First-principles data

Si3Ge (P-4m2) with C on 2.08% of the Si sites (7.5×10²⁰ cm⁻³), ordered alloy, periodic array of neutral dopants, site beside 4 Si, at the undoped r2SCAN lattice, site symmetry -42m, no spin-orbit coupling by LAK on r2SCAN geometries (remark: not checked against measurements) → calculated band gap of the undoped host 0.929 eV
Si (Fd-3m) with As on 0.463% of the Si sites (2.3×10²⁰ cm⁻³), periodic array of neutral dopants, at the undoped r2SCAN lattice, no spin-orbit coupling by TASK on r2SCAN geometries (remark: not checked against measurements) → calculated band gap of the undoped host 1.024 eV
Ge (Fd-3m) doped with 1.56 at.% substitutional N (6.8×10²⁰ cm⁻³), periodic dopants in the neutral charge state, undoped r2SCAN lattice vectors, spin-orbit effects omitted, bottom of the conduction band taken at L by HSE06 on r2SCAN geometries (remark: not checked against measurements; the band edge that is followed isn't the host's outermost in this method) → calculated band gap of the undoped host 0.734 eV
zinc-blende SiC (3C, F-43m) containing 7.6×10²⁰ As atoms/cm³ in place of 1.56% of the C atoms, regularly spaced neutral dopants, constrained to the pristine r2SCAN cell, no SO coupling by TASK on r2SCAN geometries (remark: not checked against measurements) → calculated band gap of the undoped host 1.990 eV